Computed values

1. orthorhombic HfSn$_{3}$O$_{8}$ (Pmmm): r2SCAN meta-GGA crystallographic density D$_{x}$ 7.50 g/cm³, formation energy with respect to competing phases 14 meV/atom, atomization energy per atom 5.58 eV per atom
2. Ba2TaNbO6 (Fm-3m): r²SCAN+rVV10 magnetic moment 0.0 Bohr magnetons per atom
3. rhombohedral BaSrBiI (R3m), temperature: 300: r²SCAN+rVV10 maximum directional lattice thermal conductivity at 300 K from the Boltzmann transport equation with r2SCAN 1.17 W m-1 K-1, direction-averaged phonon thermal conductivity of the isotopically pure crystal at 300 K from the Boltzmann transport equation with r2SCAN 1.04 W m-1 K-1, 4ph scattering rate Γ$_{4ph}$ normalised by the total rate for heat-carrying modes at 300 K (BTE with r2SCAN force constants) 14.9 %, cutoff MFP giving half of the total lattice thermal conductivity at 300 K by the BTE with the r2SCAN meta-GGA 16.0 nm, r2SCAN-BTE κ$_{l}$ ∥ a at 300 K 1.17 W m-1 K-1, component of the lattice thermal conductivity tensor along b at 300 K (DFT-r2SCAN, BTE) 1.17 W m-1 K-1
4. orthorhombic Lu$_{2}$Co$_{3}$Ga$_{9}$ (Cmcm): r2SCAN meta-GGA B$_{0}$ 126 GPa
5. AgScP2Se6 (P-31c): an independent-particle absorption spectrum (r²SCAN+rVV10, shifted to HSE06's gap) independent-particle birefringence Δn in the long-wavelength limit 0.355, polarization anisotropy of the absorption onset 0.03 eV, zero-frequency IPA refractive index n(0) 2.75, ion-clamped dielectric constant within the independent-particle approximation (IPA) 7.56, computed optical absorption edge minus bandgap 0.11 eV
6. KBiP2S6 (1 0 -1) surface (P21): r2SCAN meta-GGA surface energy per unit area 0.1 J/m²
7. rhombohedral Pb$_{3}$Sb$_{4}$O$_{9}$ (R3): r2SCAN meta-GGA magnetic moment 0.0 Bohr magnetons per atom
8. TlMn3AuTe4 (Ima2): HSE06 hybrid DFT computed direct gap E$_{g}$^dir 1.98 eV, computed E$_{gap}$ with SO coupling 1.58 eV
9. cubic Y$_{8}$CP$_{6}$ (Fm-3m): r2SCAN meta-GGA rigidity modulus 59 GPa, elastic modulus (E) 143 GPa
10. ZrNbC2 (P4/mmm): r2SCAN meta-GGA ΔE$_{f}$ -0.8 eV per atom
11. alpha-WSi$_{2}$, (101)-oriented surface: r²SCAN+rVV10 surface energy per unit area 2.6 J/m²
12. tetragonal Mg$_{3}$MoN$_{4}$ (I-42m), temperature: 300: Boltzmann equation in r²SCAN κ$_{l}$,avg at T = 300 K (r²SCAN) 42.3 W m-1 K-1, smallest principal value of the lattice thermal conductivity tensor at 300 K from the Boltzmann transport equation with r²SCAN 40.93 W m-1 K-1, ratio of κ$_{L}$ in the most conductive direction to that in the least conductive at 300 K (Boltzmann transport, r²SCAN) 1.05, average relative linewidth ⟨Γ/ω⟩ at 300 K from the r2SCAN phonon Boltzmann equation 0.48 %, fraction of the phonon thermal conductivity carried by interband tunneling at 300 K (r2SCAN BTE) 0.46 %
13. TiWO5 (P-1): HSE06, of the electrons alone, at long wavelengths birefringence magnitude 0.199, n 2.310
14. tetragonal Cs$_{3}$NaMgSe$_{2}$I$_{2}$ (I-4m2): HSE06 hybrid DFT computed E$_{gap}$ 3.7 eV
15. B3 BeTe: HSE06 hybrid DFT magnetic moment 0.0 Bohr magnetons per atom
16. tetragonal BeGa$_{2}$GeN$_{4}$ (P-42m), compare: mixture: RPBE volume V from the Hammer–Hansen–Nørskov functional (RPBE) 10.81 Å3/atom, RPBE enthalpy of formation ΔH$_{f}$ at 0 K -0.339 eV per atom